Formula  Symmetry  Case  Theory  Remark  Substitution energy [eV]
Ga2AsSb  P1  Sn substituting for As (site 2 of 2), 1 in 8  GGA-PBEsol  -  1.04
orthorhombic CuGeO3  Pmma  Li_{Ge} center, 1-in-6 replacement  r2SCAN+rVV10  not the ground state  3.17